Computed values

When the solute Al(OH)2(H2O)-AsH2 in liquid H2O (before reaction begins at the bond denoted by the dash) is calculated with ωB97M-V/SMD//B3LYP-D4, the Wiberg bond index of the Al–As bond to the leaving group is 0.82, the IAO partial charge of the central Al is 1.34 e, the IAO partial charge of the leaving arsenic atom is -0.32 e, the highest occupied molecular orbital (HOMO) energy is -8.456 eV and the lowest unoccupied molecular orbital (LUMO) energy (state may be diffuse) is 0.601 eV.

We ran ωB97M-V/SMD//B3LYP-D4 on the first intermediate in the aqueous oxidation of the Al-As bond of Al(OH)2(H2O)-AsH2 (a cluster model of AlAs) by Br2 (3 further explicit waters, etchant at 1 mol/L, multistep oxidation; at this point: with the bond whole and no new group other than water on the metal after the oxidant has split) and found that its Wiberg bond index of the Al–As bond to the leaving group is 0.40, its IAO partial charge of the central Al is 1.44 e and its IAO partial charge of the leaving arsenic atom is 0.46 e.